Simulation summary

Cs3S8SnU3 (space group R-3m) | r2SCAN+rVV10 | nearest neighbours (U–S) 2.73 Å | nearest neighbours (Sn–S) 2.88 Å | nearest neighbours (Cs–S) 3.48 Å
IrPt2Sb6 (space group P-31m) | r2SCAN | volume 23.6 Å³ per atom
CuSr4 (space group I4/m) | r2SCAN | net moment 0.05 μB per atom
Ba6Pd2Zn (space group P-31m) | r2SCAN (remark: metallic, and in good metals electrons carry most of the heat) | bulk over shear modulus 2.08 | longitudinal sound speed 2.49 km/s | transverse sound speed 1.35 km/s | mean sound speed 1.51 km/s | Debye temperature 124 K | minimum lattice thermal conductivity 0.22 W/(m K)